DFT results

With hybrid DFT (HSE06), we obtain for the point defect La_Zr in monoclinic zirconium(IV) oxide (charge +2, spin 3/2, about C1 symmetry, nucleus: O with 3 Zr at 2.09 to 2.27 Å and 1 O at 2.31 Å, 5.33 Å from the atom with the most spin) (remark: a lower, rearranged state exists) a ¹⁷O HFC principal value Aii (lowest in magnitude) of 3.84 MHz, a principal component of A(¹⁷O) with the second-largest magnitude of 4.33 MHz, a largest-magnitude principal value of the ¹⁷O hyperfine tensor of -63.2 MHz and an A_iso^core(¹⁷O) of 19.4 MHz.
With r2SCAN+rVV10, we obtain for Zn,O-codoped wurtzite Al0.75Sc0.25N with 2.08% of the cation sites occupied by Zn and 2.08% of the anion sites by O (cell relaxed to zero stress, single Al35Sc12ZnN47O SQS, lowest-energy polarization inversion path found with no imposed uniformity, 48 f.u.) (remark: not checked against measurements) an energy barrier for polarization reversal of 77.8 meV per formula unit.
Calculations on the point defect Sb_Al in zinc-blende aluminium arsenide [F-43m] (neutral charge state) with hybrid DFT (HSE06) (remark: from a small supercell, whose images affect the defect strongly) yield a Sb-As bond length (4 nearest As atoms) of 2.73 Å.
With harmonic transition-state theory on r2SCAN+rVV10//rev-vdW-DF2, we obtain for the reaction Al(CH3)3* → Al(CH3)2* + CH3* on Al-terminated Al3Ti(110) (remark: the same calculation in rev-vdW-DF2 missed its lab check on barriers; no saddle, as the path falls straight to the products; further bonds break past the saddle) a log10 of the forward rate coefficient in s⁻¹ at 200 °C of 12.6, a log10 of the forward rate coefficient in s⁻¹ at 300 °C of 12.7, a log10 of the forward rate coefficient in s⁻¹ at 400 °C of 12.8, a base-10 logarithm of the per-site reverse rate constant in s⁻¹ at 300 °C and unit coverages of 11.3 and a reactive sticking coefficient at 300 °C (log10) of 0.0.
With DFT (r2SCAN), we obtain for Ag at the Σ19 (331)[1-10] symmetric tilt grain boundary in fcc Cu (substituting on the most open Cu site, one solute atom per 1.11 nm²) (remark: this method missed its lab check) a solute segregation energy, referenced to a substitutional site in bulk Cu (negative values favour segregation) of -0.27 eV.
With CCSD(T)//ωB97X-D3(BJ), we obtain for the gas-phase dissociative electron attachment e⁻ + SiFClI → SiFI + Cl⁻ (remark: not checked against measurements) a thermochemical threshold Eth(0 K) of -0.73 eV.
With r2SCAN with semicore states, we obtain for a Ga atom (bonded to 4 O at 1.81 to 1.97 Å) (the higher in coupling of 2 such) in non-crystalline InGaZnO4 formed by cooling at 3 kelvin per picosecond (non-defective cell, melt-quench realization 2) (remark: such values missed their lab check; a learned potential made the glass) a nuclear quadrupole coupling constant C_Q of ⁷¹Ga of 27.8 MHz.
With scalar-relativistic CCSD(T), we obtain for the Zr–Tc pair (neutral atoms, isolated) (energies in the center-of-mass system, collision at zero impact parameter, lowest state found) (remark: not checked against measurements) a distance of closest approach at 30 eV of 1.325 Å, a distance of closest approach at 100 eV of 1.113 Å, a distance of closest approach at 300 eV of 0.903 Å and a distance of closest approach at 1000 eV of 0.666 Å.